Computed values

Calculations on HoFe3Cu2 (P6/mmm) with DFT-HSE06 yield a net magnetic moment of 2.06 μB/atom.